Task: estimate the PBE result for LaNiSnH2 (#194) (+3% [0001] uniaxial strain).
Answer: theoretical band gap 0.00 eV

Q: What does RPBE give for In2BSbAs2 (Imm2) (-2.25% biaxial strain in the (001) plane, other dimensions held)?
A: The theoretical band gap is 0.30 eV.

Task: estimate the GW (G0W0 from PBE) result for ordered Ge0.5Si0.5O2 (#65) (under an applied pressure of 2 GPa).
Answer: theoretical band gap 5.19 eV

Task: estimate the r2SCAN result for NaNbWO6 (#74).
Answer: theoretical band gap 3.24 eV